Calculated properties

With PW6B95-D3(BJ)//ωB97X-D3(BJ), we obtain for the gas-phase protolysis Pt(CH3)2(cod) + H2O2 → Pt(CH3)(OOH)(cod) + CH4 (cod: 1,5-cyclooctadiene) (remark: the same calculation in ωB97M-V missed its lab check on transition metals' reaction enthalpies) a ΔH of reaction at 298 K of -56.4 kJ mol⁻¹.
With DFT-HSE06, we obtain for an Os dopant on a Ti site (Os_Ti) in rutile (TiO₂) (charge -1, spin 1/2, about C2h symmetry, nucleus: Ti with 6 O at 1.93 to 2.03 Å, 3.58 Å from the atom with the most spin, mean of 4 alike) (remark: hardly checked against measurements for such a metal) an isotropic part of the ⁴⁷Ti hyperfine tensor of 0.46 MHz and an A_dip(⁴⁷Ti) (A∥ = A_iso + 2A_dip) of 0.25 MHz.
With transition-state theory on HSE06-D3(BJ)//r2SCAN+rVV10, we obtain for the reaction N-AlH2(NEtMe2)* + NH3 → N-AlH(NH2)(NEtMe2)* + H2 (co-reactant's ligand exchange; following N-H* + AlH3(NEtMe2) → N-AlH2(NEtMe2)* + H2; the grafted Al is bonded to one N and two NH2 of the surface) on AlN(101̄0) with every surface Al capped by one NH₂ and every surface N by one H (simulation box cross-sectional area: 0.93 nm2) (remark: r2SCAN+rVV10 missed its lab check on barriers; a ligand had already left the adsorbed group, unlike in the equation; the reference surface relaxed to a lower form; the starting fragment isn't quite the equation's) a log10 k for the surface reaction of the adsorbed reactant (k in s⁻¹, 300 °C) of 6.7 and a log10 k for the surface reaction of the adsorbed reactant (k in s⁻¹, 400 °C) of 7.4.
Calculations on the surface reaction AlH(CH₃)Cl_ads → AlHCl_ads + CH₃_ads on Ni₂Al₃(101̄1), Al termination with harmonic transition-state theory on rev-vdW-DF2 (remark: this method missed its lab check on barriers) yield a base-10 logarithm of the forward reaction rate constant in s⁻¹ at 200 °C of 3.8, a base-10 logarithm of the forward reaction rate constant in s⁻¹ at 300 °C of 5.3, a base-10 logarithm of the forward reaction rate constant in s⁻¹ at 400 °C of 6.4, a log₁₀(k_−1/s⁻¹), reverse step, per site with θ = 1 for each reacting adsorbate, T = 300 °C of 5.5 and a log₁₀ of the surface reaction probability per collision from the gas phase at 300 °C of 0.0.
With LAK on r2SCAN geometries, we obtain for an O atom (bonded to 1 In, 1 Ga and 2 Zn; 3.26 Å from the defect) at an O vacancy (charge 0; the missing O was bonded to 1 In, 1 Ga and 1 Zn; nearest metals In at 1.8 Å, Ga at 2.0 Å, Zn at 2.2 Å, In at 3.3 Å and In at 3.5 Å) in amorphous 2:3:1 indium-gallium-zinc oxide (remark: such values missed their lab check; a learned potential made the glass; includes a lasting rearrangement of the glass) a ¹⁷O quadrupolar coupling constant C_Q of -2.71 MHz.
With r2SCAN+rVV10, we obtain for a surface Al atom (bonded to 7 Al, and to C of the adsorbate; 0.4 Å above the adsorbate-free surface's top heavy atom) beside intact adsorbed CoCp(CO)2 on bare Al(111) (coverage 0.91 per nm²) (remark: partly dissociated, with a bond stretched by over 18%) an Al-Al bond length (min) of 2.83 angstrom, a longest Al–Al bond length of 2.99 angstrom and an interatomic distance of the Al-C bond (substrate to adsorbate) of 2.09 angstrom.
Calculations on the reaction HCOOH* → HCO* + OH* on Ru(10-15) precovered with 2.4 Me-amd per nm² (1.69 nm² cell, Me-amd: N,N'-dimethylacetamidinate) with harmonic transition-state theory on r2SCAN+rVV10//rev-vdW-DF2 (remark: the same calculation in rev-vdW-DF2 missed its lab check on clean surfaces' barriers; an adsorbed state may be short-lived) yield a log₁₀(k_−1/s⁻¹), reverse step, per site with θ = 1 for each reacting adsorbate, T = 300 °C of -1.5.
Calculations on an Al dopant on a Si site complexed with a P dopant on a Si site (Al_Si–P_Si) in HfSiO₄ (I4₁/amd, No. 141) (charge -1, spin 1/2, about C1 symmetry, nucleus: P with 4 O at 1.60 to 1.69 Å, part of the defect and with the most spin) with r2SCAN on HSE06 geometries (remark: this charge is never the stable one; the isotropic part lacks core polarization) yield an isotropic hfcc a(³¹P) of 2918 MHz and a b(³¹P) (A∥ = a + 2b) of 128 MHz.
With DFT-r2SCAN, we obtain for heavily doped GaP (F-43m) with 1.56% substitution of P by Si ([Si] = 3.9×10²⁰ cm⁻³) (neutral dopants in a periodic supercell, undoped r2SCAN lattice parameters, without SOC) (remark: not checked against measurements) an energy difference between the valence band edge and the Fermi level (Ev − EF) of 0.128 eV and a conduction band minimum relative to the Fermi level of 1.887 eV.
Calculations on SrHfO₃ perovskite with combined Bi_Sr and K_Sr substitution (1 and 1 per 8 f.u.) (lowest-energy configuration found, zero stress, space group Pm, pseudocubic axes with a ≤ b ≤ c) with PBEsol on r2SCAN+rVV10 geometries (remark: not checked against measurements) yield an average Born effective charge of K along the a axis of 1.20 e, a mean potassium dynamical effective charge along the b axis of 1.26 e, a mean Born effective charge Z*cc of K of 1.17 e, an average Born effective charge of Hf along the a axis of 5.79 e, a mean hafnium dynamical effective charge along the b axis of 5.61 e and a mean Born effective charge Z*cc of Hf of 5.69 e.
Calculations on Si–O bond cleavage in water of the SiON model cluster Si(NH₂)₃–OSiH₃ by HF with added HCl (3 extra explicit H2O, [preassociated etchant] = 1 M, associative mechanism) with LC-ωPBE-D3(BJ)/SMD//B3LYP-D4 (remark: this method missed its lab check; the change with temperature is unreliable; probably overstates the barrier, as another protonated group would leave first) yield a per-bond log10 TST rate (rate in s⁻¹) for 1 M preassociated etchant at T = 80 °C of -2.5.
With r2SCAN+rVV10, we obtain for the band of the Hf-O stretch of O bonded to Hf and Zr (one mode per cell) at the reacting site after the step O-HfCl3* + H2O → O-HfCl2(OH)* + HCl (earlier: HfCl4 binds at O-H and loses Cl as HCl) on hydroxylated monoclinic ZrO₂(1̄11) (bridging OH density 4.5 nm⁻²) (computational cell 1.3 nm² in area) (remark: such values missed their lab check in r2SCAN+rVV10; the product may have lower forms) a wave number (harmonic) of 712 cm^-1.
Calculations on Mg at the Σ19 (116)[1-10] symmetric tilt grain boundary in bcc Mo (substituting for Mo 1.1 Å from the boundary plane, one solute atom per 0.61 nm²) with DFT-r2SCAN (remark: this method missed its lab check) yield a ΔE_seg (bulk Mo substitutional reference, negative = exothermic segregation) of -0.15 eV.
With r2SCAN+rVV10, we obtain for the reaction Al-O + HCl → Al-Cl + H-O of one molecule with one Al-O bond in Al₂SiO₅ (amorphous) (breaking one 1.92 Å bond, chosen for its low saddle-point energy, between an attacked Al with 5 O ligands and a leaving O linking 3 Al at 124° and 127° to the bond) (remark: this method missed its lab check on reaction energies; a learned potential made the glass; the search is unsure in glasses with a metal) a reaction energy ΔE referenced to the isolated molecule and the bare glass, negative if favorable of -0.99 eV.
With PW6B95-D3(BJ)//ωB97X-D3(BJ), we obtain for the protolytic elimination of HCl from HfCl₄ + HBr to form HfBrCl₃ in the gas phase (remark: the same calculation in ωB97M-V missed its lab check on transition metals' reaction enthalpies) a ΔH of reaction at 298 K of 0.9 kJ mol⁻¹.
With transition-state theory on RPBE with r2SCAN+rVV10's prefactor, we obtain for an Au adatom on Pt(100) (remark: the same calculation in r2SCAN+rVV10 missed its lab check on barriers) a per-path rate constant for hopping in the lowest-barrier direction at 25 °C of 5100 s⁻¹, a per-path rate constant for hopping in the lowest-barrier direction at 100 °C of 270000 s⁻¹, a per-path rate constant for hopping in the lowest-barrier direction at 250 °C of 2.5e+07 s⁻¹ and a per-path rate constant for hopping in the lowest-barrier direction at 400 °C of 3.1e+08 s⁻¹.